First-principles data

Compound	Space group	Theory	Result
PbCoF₄	I4₁/a	r2SCAN+U shifted to the HSE06 gap	refractive index n (λ → ∞) 1.69; optical permittivity ε_opt 2.85; real part of the complex refractive index at 589 nm 1.71; zero-frequency electronic birefringence Δn(0) 0.001; 589 nm birefringence 0.001; Abbe number V_d 41
BaBiO(BO₃)	Pnma	r2SCAN shifted to the HSE06 gap	refractive index n (λ → ∞) 1.95; optical permittivity ε_opt 3.80; real part of the complex refractive index at 589 nm 1.99; zero-frequency electronic birefringence Δn(0) 0.100; 589 nm birefringence 0.113; Abbe number V_d 32
Cs₂NaMo₃F₁₂	R3̄m	r2SCAN+U shifted to the HSE06 gap	refractive index n (λ → ∞) 1.53; optical permittivity ε_opt 2.35; real part of the complex refractive index at 589 nm 1.55; zero-frequency electronic birefringence Δn(0) 0.028; 589 nm birefringence 0.029; Abbe number V_d 53
Na2CeCu2Se4	C2/m	r2SCAN shifted to the HSE06 gap	refractive index n (λ → ∞) 2.79; optical permittivity ε_opt 7.79; real part of the complex refractive index at 589 nm 3.30; zero-frequency electronic birefringence Δn(0) 0.484; 589 nm birefringence 1.159; direct-transition absorption onset at α = 1 × 10⁴ cm⁻¹ 1.18 eV
spinel MnIn₂O₄	-	r2SCAN+U shifted to the HSE06 gap	refractive index n (λ → ∞) 1.97; optical permittivity ε_opt 3.87; real part of the complex refractive index at 589 nm 2.05; direct-transition absorption onset at α = 1 × 10⁴ cm⁻¹ 2.41 eV; calculated excess of the optical onset over the energy gap 0.04 eV; direct-transition absorption onset at α = 10 × 10⁴ cm⁻¹ 4.49 eV
CsLiMo₃O₁₀	Pnma	r2SCAN shifted to the HSE06 gap	refractive index n (λ → ∞) 2.02; optical permittivity ε_opt 4.07; real part of the complex refractive index at 589 nm 2.08; zero-frequency electronic birefringence Δn(0) 0.023; 589 nm birefringence 0.013; Abbe number V_d 23
GaSnBrCl₄	C2/m	r2SCAN+rVV10 shifted to the HSE06 gap	refractive index n (λ → ∞) 1.86; optical permittivity ε_opt 3.48; real part of the complex refractive index at 589 nm 1.93; zero-frequency electronic birefringence Δn(0) 0.057; 589 nm birefringence 0.056; Abbe number V_d 18
BaCoIO6	P312	r2SCAN shifted to the HSE06 gap	refractive index n (λ → ∞) 1.91; optical permittivity ε_opt 3.65; real part of the complex refractive index at 589 nm 1.95; zero-frequency electronic birefringence Δn(0) 0.109; 589 nm birefringence 0.127; Abbe number V_d 31
Tl₂PtI₄Br₂	C2/m	r2SCAN+rVV10 shifted to the HSE06 gap	refractive index n (λ → ∞) 2.64; optical permittivity ε_opt 6.96; real part of the complex refractive index at 589 nm 3.28; zero-frequency electronic birefringence Δn(0) 0.184; 589 nm birefringence 0.461; direct-transition absorption onset at α = 1 × 10⁴ cm⁻¹ 1.80 eV
CsAgTc₂O₈	C2/m	r2SCAN shifted to the HSE06 gap	refractive index n (λ → ∞) 2.02; optical permittivity ε_opt 4.06; real part of the complex refractive index at 589 nm 2.10; zero-frequency electronic birefringence Δn(0) 0.112; 589 nm birefringence 0.162; Abbe number V_d 15
Zn₂V₃O₈	R3̄m	r2SCAN+U shifted to the HSE06 gap	refractive index n (λ → ∞) 2.34; optical permittivity ε_opt 5.47; real part of the complex refractive index at 589 nm 2.51; zero-frequency electronic birefringence Δn(0) 0.349; 589 nm birefringence 0.481; Abbe number V_d 6.2
WMo3Te2Se6	P-6m2	r2SCAN+rVV10 shifted to the HSE06 gap	refractive index n (λ → ∞) 3.73; optical permittivity ε_opt 13.9; real part of the complex refractive index at 589 nm 4.40; zero-frequency electronic birefringence Δn(0) 0.783; 589 nm birefringence 1.083; direct-transition absorption onset at α = 1 × 10⁴ cm⁻¹ 1.39 eV
RbPu(SO₄)₂	P2/c	r2SCAN shifted to the HSE06 gap	refractive index n (λ → ∞) 1.60; optical permittivity ε_opt 2.54; real part of the complex refractive index at 589 nm 1.61; zero-frequency electronic birefringence Δn(0) 0.033; 589 nm birefringence 0.036; Abbe number V_d 74
Cu7PSe6	P213	r2SCAN shifted to the HSE06 gap	refractive index n (λ → ∞) 3.16; optical permittivity ε_opt 10.0; real part of the complex refractive index at 589 nm 3.66; direct-transition absorption onset at α = 1 × 10⁴ cm⁻¹ 1.55 eV; calculated excess of the optical onset over the energy gap 0.61 eV; direct-transition absorption onset at α = 10 × 10⁴ cm⁻¹ 2.26 eV
TlYSi₂O₆	C2/c	r2SCAN shifted to the HSE06 gap	refractive index n (λ → ∞) 1.86; optical permittivity ε_opt 3.45; real part of the complex refractive index at 589 nm 1.89; zero-frequency electronic birefringence Δn(0) 0.054; 589 nm birefringence 0.060; Abbe number V_d 37
C₂H₆MgO₆	P2₁/c	r2SCAN+rVV10 shifted to the HSE06 gap	refractive index n (λ → ∞) 1.51; optical permittivity ε_opt 2.28; real part of the complex refractive index at 589 nm 1.52; zero-frequency electronic birefringence Δn(0) 0.072; 589 nm birefringence 0.077; Abbe number V_d 65